DFT results

| crystal | symmetry | system | method | remark | ⁶⁷Zn Fermi contact parameter a [MHz] | Zn-67 anisotropic HFCC A_dip (A∥ = A_iso + 2A_dip) [MHz] |
|---|---|---|---|---|---|---|
| wurtzite ZnO | - | vacancy on the zinc sublattice (V_Zn), charge +1, spin 3/2, about C3v symmetry, nucleus: Zn with 4 O at 1.96 to 1.98 Å, 3.58 Å from the atom with the most spin, mean of 3 alike | r2SCAN on HSE06 geometries | the isotropic part lacks core polarization | -1.49 | 0.10 |
| ZnGaInO4 | No. 10 | oxygen-site nitrogen paired with a zinc-on-gallium antisite defect (N_O–Zn_Ga), Ga and Zn ordered in rows, charge +3, spin 1/2, on the O site with 1 Ga and 3 In at a mean 2.15 Å, about C1 symmetry, nucleus: Zn with 4 O at 1.94 to 2.19 Å, 3.01 Å from the atom with the most spin | PBEsol on HSE06 geometries | the isotropic part lacks core polarization | 19.0 | 1.89 |